Computed values

At the DFT-r2SCAN level, Ge8 Mo1 Ti3 (Pm) shows an average distance d_avg from Ti to the 9 nearest atoms of 2.746 Å and an average distance d_avg from Mo to the 9 nearest atoms of 2.664 Å.